With DFT (r2SCAN), we obtain for polar orthorhombic (Pca21) HfO2 with Mg on 6.25% of the cation sites and Nb on 12.5% of the cation sites (stress-free, one quasi-random Hf26Nb4Mg2O64 cell, single domain, axis 1 the long one and 3 along the polarization as counted from fluorite) (remark: not checked against measurements) an elastic constant C44 of 88 GPa, an elastic constant C55 of 80 GPa and an elastic constant C66 of 123 GPa. Calculations on polar orthorhombic (Pca21) HfO2 with S on 1.56% of the anion sites (stress-free, Hf32O63S cell, single domain, axis 1 the long one and 3 along the polarization as counted from fluorite) with DFT (r2SCAN) (remark: not checked against measurements) yield an elastic constant C44 of 93 GPa, an elastic constant C55 of 92 GPa and an elastic constant C66 of 133 GPa. With r2SCAN+rVV10, we obtain for the polar Pca2₁ phase of Hf₀.₅Zr₀.₅O₂ with 6.25 cat.% La and 6.25 cat.% Ta ((001) film at +2% biaxial strain, one quasi-random Hf14Zr14La2Ta2O64 cell, single domain, axis 1 the long one and 3 along the polarization as counted from fluorite) (remark: not checked against measurements) an elastic constant C44 of 80 GPa, an elastic constant C55 of 58 GPa and an elastic constant C66 of 94 GPa. Calculations on charge-compensated Y/Si co-doped polar orthorhombic ZrO₂ (Pca2_1) with Y on 12.5% and Si on 6.25% of cation sites and vacancies on 3.12% of O sites (stress-free, one quasi-random Zr26Y4Si2O62 cell, single domain, axis 1 the long one and 3 along the polarization as counted from fluorite) with DFT (PBEsol) (remark: not checked against measurements) yield an elastic constant C44 of 52 GPa, an elastic constant C55 of 55 GPa and an elastic constant C66 of 82 GPa. Calculations on polar orthorhombic (Pca21) ZrO2 with N on 1.56% of the anion sites and H on 1.56% of the anion sites (stress-free, Zr32O62NH cell, single domain, axis 1 the long one and 3 along the polarization as counted from fluorite) with DFT (r2SCAN) (remark: not checked against measurements) yield an elastic constant C44 of 84 GPa, an elastic constant C55 of 83 GPa and an elastic constant C66 of 118 GPa. Calculations on polar orthorhombic (Pca21) HfO2 with Al on 12.5% of the cation sites and Mo on 6.25% of the cation sites (stress-free, one quasi-random Hf26Al4Mo2O64 cell, single domain, axis 1 the long one and 3 along the polarization as counted from fluorite) with DFT-LDA (remark: not checked against measurements) yield an elastic constant C44 of 76 GPa, an elastic constant C55 of 67 GPa and an elastic constant C66 of 112 GPa. With DFT-LDA, we obtain for polar orthorhombic (Pca21) HfO2 with Ca on 6.25% of the cation sites and Nb on 12.5% of the cation sites (stress-free, one quasi-random Hf26Nb4Ca2O64 cell, single domain, axis 1 the long one and 3 along the polarization as counted from fluorite) (remark: not checked against measurements; linear only in small strains) an elastic constant C44 of 87 GPa, an elastic constant C55 of 90 GPa and an elastic constant C66 of 129 GPa. Calculations on polar orthorhombic (Pca21) HfO2 with Be on 3.12% of the cation sites and compensating vacancies on 1.56% of the O sites ((111) film at -2% biaxial strain, one quasi-random Hf31BeO63 cell, single domain, axis 1 the long one and 3 along the polarization as counted from fluorite) with DFT-LDA (remark: not checked against measurements) yield an elastic constant C44 of 94 GPa, an elastic constant C55 of 106 GPa and an elastic constant C66 of 141 GPa. With r2SCAN+rVV10, we obtain for polar orthorhombic (Pca21) Hf0.25Zr0.75O2 with Ca on 6.25% of the cation sites and compensating vacancies on 3.12% of the O sites (stress-free, one quasi-random Zr23Hf7Ca2O62 cell, single domain, axis 1 the long one and 3 along the polarization as counted from fluorite) (remark: not checked against measurements) an elastic constant C44 of 81 GPa, an elastic constant C55 of 74 GPa and an elastic constant C66 of 105 GPa. With hybrid DFT (HSE06), we obtain for polar orthorhombic (Pca21) HfO2 with Y on 6.25% of the cation sites and compensating vacancies on 1.56% of the O sites, with the dopants filling adjacent cation planes in turn, normal to the polar phase's b axis (stress-free, Hf30Y2O63 cell, single domain, axis 1 the long one and 3 along the polarization as counted from fluorite) (remark: not checked against measurements) an elastic constant C44 of 92 GPa, an elastic constant C55 of 78 GPa and an elastic constant C66 of 121 GPa.